Compound, Symmetry, Case, Functional, Result, experiment
Ti6Nb2N, P-3m1, -, r2SCAN, total magnetic moment per atom 0.00 Bohr magnetons per atom, -
Cs2YGaBr6, R-3, -, r2SCAN+rVV10, formation energy from the elements -1.82 eV per atom, -
SbAsO4, C2/c, -, r2SCAN+D4, formation energy from the elements -1.32 eV per atom, -
V3B2, P4/mbm, -, r2SCAN, computed bandgap 0.00 eV, "band gap = 0 eV (metallic, no gap)"
BaRh3PbBi2, R-3m, -, r2SCAN, total magnetic moment per atom 0.00 Bohr magnetons per atom, -
Mg4CoO5, I4/m, "double counting: following, kelvin: 600", "PBEsol+DMFT at 600 K, paramagnetic", "paramagnetic bandgap E_g calculated with DMFT 5.0 eV; largest long-time local moment (z component, paramagnetic DMFT) 2.9 Bohr magnetons; maximum DMFT instantaneous local moment √⟨m_z²⟩ 2.90 Bohr magnetons", -
TiNb, Fd-3m, -, PBE, density ρ 6.60 g cm⁻³; energy of cohesion 6.09 eV per atom; DOS at E_F 1.86 per eV per atom, -
Ca2MnSbO6, P21/c, -, PBE, formation energy from the elements -2.17 eV per atom, -